Computed values

Within r2SCAN+rVV10, the band of the rock of CH3 bonded to Si (the highest in wavenumber of 3 such; 3 modes per cell) at the reacting site before the step O-SiMe3* + Si2Cl6 → O-Si(SiCl3)Cl2* + SiMe3Cl (earlier: SiMe3(NMe2) binds at O-H and loses NMe2 as HNMe2; SiCl3 = trichlorosilyl) on OH-terminated α-cristobalite SiO$_{2}$(101) with 4.9 single Si-OH groups per nm² (1.6 nm² cell) is found to have a share of the named motion in the band of 68 %. Within r2SCAN molecular dynamics, the recoil ejection of GeCl3 from the surface of p(2×2)-reconstructed Ge(100) slab (initially adsorbate-free, tilted dimers) with Cl added at a surface density of 9.4 nm⁻² (kick along the outward normal to the group GeCl3 as a whole, which has 1 Ge-Ge bond to the surface and whose Ge lies 1.39 Å below the highest atom, 1.28 nm² cell at 0 K) (remark: not checked against measurements; may be off, as the trajectory didn't conserve energy well) is found to have an outward kinetic energy left to the GeCl3 once it has escaped (estimated after a recoil of 2.729 eV) of 0.07 eV. Zirconium-site magnesium (Mg$_{Zr}$) in monoclinic zirconia (net spin 1 μB at charge -1 and 0 μB at charge -2) was studied in r2SCAN meta-GGA (remark: one charge is never the lowest (negative U); from an extrapolated curve; such values missed their lab check), where its relaxation energy (charge -1, from the geometry of charge -2) equals 0.62 eV and its Huang Rhys factor (charge -1, from the geometry of charge -2) equals 15. Within transition-state theory on r2SCAN+rVV10, the reaction Si-O + H2 → Si-H + H-O of one molecule with one Si-O bond in BSG (Si$_{30}$B$_{8}$O$_{72}$, B:Si = 4:15) (at one 1.63 Å bond picked as typical, with the attacked Si bonded to 4 O, and the leaving O to 2 Si at an angle of 124° to the bond) (remark: not checked against measurements; the glass is a bond-switching model; may be several orders of magnitude too high; no tunnelling or back reaction) is found to have a log10 of the rate constant in s⁻¹ (once the molecule is beside the bond, 25 °C) of -38.8 and a log10 of the rate per bond in s⁻¹ (in equilibrium with the gas at 1 bar, 25 °C) of -40.1. Within r2SCAN+rVV10//rev-vdW-DF2, SiF$_{3}$CH$_{3}$* → SiF$_{2}$CH$_{3}$* + F* on the Si/Ti-terminated C54-TiSi$_{2}$(131) surface (lattice parameters a < b < c) (remark: not checked against measurements) is found to have a reaction energy (each species adsorbed separately) of -1.01 eV. An O atom (of a hydroxyl; neighbours Ga at 2.00 Å (which has 5 O), In at 2.13 Å (5 O), In at 2.47 Å (5 O); H at 1.000 Å; 1.0 Å from the defect) at interstitial H (charge +1; as a hydroxyl; nearest metals Zn at 2.5 Å, Ga at 2.5 Å, Zn at 2.5 Å, In at 2.7 Å and In at 2.7 Å) in amorphous In-Ga-Zn-O (In:Ga:Zn = 2:1:2) was studied in r2SCAN with half a core hole (remark: such values missed their lab check; a learned potential made the glass; includes a lasting rearrangement of the glass), where its shift of the onset of the O K-edge absorption (relative to the same atom without the defect) equals 1.63 eV and its shift of the centroid of the O K-edge absorption (relative to the same atom without the defect) equals 1.60 eV. An In atom (neighbours O at 2.08, 2.12, 2.16 and 2.19 Å; nearest metal Zn at 3.30 Å; 2.06 Å from the defect) at an O vacancy with one H 4.3 Å away (charge 0; as H on metal; the missing O was bonded to 2 In and 2 Zn; the metals nearest to the vacant site are Zn at 1.9 Å, In at 2.1 Å, Zn at 2.2 Å, Zn at 2.6 Å and Zn at 3.2 Å) in amorphous In-Ga-Zn-O (In:Ga:Zn = 1:1:2) was studied in LAK on r2SCAN geometries (remark: a learned potential made the glass; it may ionize in a larger cell; this form is never the stable one in HSE06), where its net s spin on the atom (in its PAW sphere) equals 0.042 electrons, its net p spin on the atom (in its PAW sphere) equals 0.022 electrons and its net d spin on the atom (in its PAW sphere) equals 0.005 electrons. A Zn atom (with a share of the trapped electrons; neighbours O at 2.01, 2.03 and 2.06 Å; nearest metal Zn at 2.40 Å; 1.91 Å from the defect) at an O vacancy holding one H (charge -1; as H on metal; the missing O was bonded to 1 In and 3 Zn; nearest metals Zn at 1.9 Å, Zn at 2.1 Å, In at 2.3 Å, Zn at 2.4 Å and Zn at 2.8 Å) in amorphous indium zinc oxide with an atomic In:Zn ratio of 1:2 was studied in r2SCAN ΔSCF (remark: not checked against measurements; a learned potential made the glass; it may ionize in a larger cell; metals trap two of the electrons, and in HSE06 such forms are almost never as stable as charge +1; without the cell's charged background, about 0.2 eV higher per unit of positive charge), where its core-level Zn 2p binding-energy shift (relative to its element's mean in the defect-free film) equals -0.40 eV.